Calculated properties

[HSE06 on r2SCAN geometries] a-InGaZnO₄ at a low density of 5.53 g/cm³, O atom (bonded to 3 In and 1 Ga; 3.65 Å from the defect) at an O vacancy (charge 0; the missing O was bonded to 3 In and 1 Ga; nearest metals In at 1.5 Å, Ga at 1.8 Å, In at 2.6 Å, In at 2.7 Å and Ga at 3.2 Å) (remark: such values missed their lab check; a learned potential made the glass; includes a lasting rearrangement of the glass): quadrupole coupling C_Q of ¹⁷O = 1.43 MHz